First-principles data

crystal; symmetry; case; method; average volume per atom [Å³ per atom]
GaAl₃PAs₃; #8; (010) plane strained biaxially by -0.5%; GGA-PBEsol; 22